First-principles data

r²SCAN run on monoclinic TiReO4 (space group C2/m, monoclinic) finished: enthalpy of formation = -2.44 eV/atom